Task: estimate the r²SCAN result for Ti3C2S (P63/mmc).
Answer: net magnetic moment μ 0.00 μ_B/atom

Task: estimate the r²SCAN result for NaV3O7 (C2) (remark: the magnetic order is undecided).
Answer: net magnetic moment μ 0.18 μ_B/atom

Q: What does r²SCAN give for HfCoGa2 (I4mm)?
A: The net magnetic moment μ is 0.00 μ_B/atom.

Task: estimate the r2SCAN+rVV10 result for BSe2 (P21/c).
Answer: net magnetic moment μ 0.00 μ_B/atom

Task: estimate the r²SCAN result for CeFe2Al10 (Cmcm).
Answer: net magnetic moment μ 0.00 μ_B/atom

Q: What does r²SCAN give for Li4SrP3 (P4/mmm)?
A: The net magnetic moment μ is 0.00 μ_B/atom.

Task: estimate the r2SCAN+rVV10 result for RbInTe2 (I4/mcm).
Answer: net magnetic moment μ 0.00 μ_B/atom

Task: estimate the r²SCAN result for Y2SiTe (R-3m).
Answer: net magnetic moment μ 0.00 μ_B/atom